Computed values

Task: estimate the PBEsol result for orthorhombic CeAuSbBi (space group Pmm2).
Answer: formation energy per atom -0.63 eV per atom

Task: estimate the HSE06 result for tetragonal PbSnIn4Zn2Sr2 (space group P4mm) (superlattice period 1 + 1) (remark: doubtful: it includes the strain energy of another functional's geometry).
Answer: formation energy per atom -0.33 eV per atom

Task: estimate the r2SCAN result for orthorhombic GaAlCd4Mg2 (space group Amm2) (superlattice period 1 + 1) (remark: doubtful: it includes the strain energy of another functional's geometry).
Answer: formation energy per atom 0.01 eV per atom

Q: What does PBEsol give for orthorhombic Ru2Mn2ScLuSi4 (space group C222)?
A: The formation energy per atom is -0.73 eV per atom.

Task: estimate the HSE06 result for orthorhombic CuSrBaO3 (space group Pmmm) (superlattice period 1 + 1).
Answer: formation energy per atom -1.98 eV per atom

Task: estimate the SevenNet-0 (machine-learned potential) result for monoclinic Ga2Zr6CN (space group C2/m) (superlattice period 1 + 1).
Answer: formation energy per atom -0.85 eV per atom

Q: What does PBEsol give for monoclinic NiTi2ZrSi4 (space group Pm)?
A: The formation energy per atom is -0.62 eV per atom.

Task: estimate the HSE06 result for cubic Ca2SiGeO6 (space group Fm-3m) (superlattice period 1 + 1).
Answer: formation energy per atom -2.58 eV per atom

Q: What does vdW-DF-cx give for rhombohedral Lu2NAs (space group R-3m) (remark: doubtful: it includes the strain energy of another functional's geometry)?
A: The formation energy per atom is -1.65 eV per atom.

Q: What does optB88-vdW give for rhombohedral CoOs3Sc2 (space group R-3m) (remark: doubtful: it includes the strain energy of another functional's geometry)?
A: The formation energy per atom is -0.43 eV per atom.

Q: What does mBEEF give for orthorhombic MoNbAs2 (space group Imm2) (superlattice period 1 + 1) (remark: doubtful: it includes the strain energy of another functional's geometry)?
A: The formation energy per atom is -0.49 eV per atom.

Task: estimate the mBEEF result for trigonal MoTiS2TeSe (space group P3m1) (superlattice period 2 + 2) (remark: doubtful: it includes the strain energy of another functional's geometry).
Answer: formation energy per atom -0.81 eV per atom

Task: estimate the HSE06 result for orthorhombic ordered Al0.5In0.5B2 (space group Pmma) (superlattice period 2 + 2).
Answer: formation energy per atom 0.35 eV per atom

Task: estimate the PBEsol result for LiCu4In (space group F-43m).
Answer: formation energy per atom -0.09 eV per atom

Task: estimate the MACE-MPA-0 (machine-learned potential) result for Sr3Ca3Sn2O (space group P3m1) (1 + 1 superlattice).
Answer: formation energy per atom -1.03 eV per atom

Q: What does r2SCAN+D3(BJ) give for 1T-vanadium(IV) telluride?
A: The formation energy per atom is -0.42 eV per atom.

Q: What does PBEsol give for Hg3ZnSeSTe2 (space group P3m1) (2 + 2 superlattice)?
A: The formation energy per atom is -0.22 eV per atom.

Task: estimate the RPA@PBEsol result for tetragonal Ni2CoFe (space group P4/mmm) (remark: doubtful: it includes the strain energy of another functional's geometry).
Answer: formation energy per atom -0.07 eV per atom

Q: What does r2SCAN give for hexagonal AuBaAs (space group P63/mmc)?
A: The formation energy per atom is -1.10 eV per atom.

Q: What does PBEsol give for tetragonal Pt8CeLa (space group P4/nmm) (superlattice period 2 + 2)?
A: The formation energy per atom is -0.50 eV per atom.

Task: estimate the OFR2 result for tetragonal PtSiGe (space group P4/nmm) (superlattice period 1 + 1).
Answer: formation energy per atom -0.36 eV per atom

Task: estimate the PBEsol result for monoclinic Al2Pt3Co (space group Cm).
Answer: formation energy per atom -0.60 eV per atom

Task: estimate the MACE-MPA-0 (machine-learned potential) result for Fe4MnCoPt4Ni2 (space group P4mm) (2 + 2 superlattice).
Answer: formation energy per atom -0.13 eV per atom

Q: What does LDA give for hexagonal BiInMnZr3Hf3 (space group P-6) (superlattice period 1 + 1) (remark: doubtful: it includes the strain energy of another functional's geometry)?
A: The formation energy per atom is -0.19 eV per atom.